α-cristobalite SiO2(101) with 4.9 single silanols per nm², reaction Si-O-H* + ZrCl4 → Si-O-ZrCl3* + HCl (next cycle's ligand exchange; following O-H* + SiCl4 → O-SiCl3* + HCl and then O-SiCl3* + H2O → O-SiCl2(OH)* + HCl and then O-SiCl2(OH)* + H2O → O-SiCl(OH)2* + HCl and then O-SiCl(OH)2* + H2O → O-Si(OH)3* + HCl; the grafted Si is bonded to one O of the surface), 1.63 nm² cell by r2SCAN+rVV10 → Zr–O interatomic distance for the new bond in the product structure 1.91 Å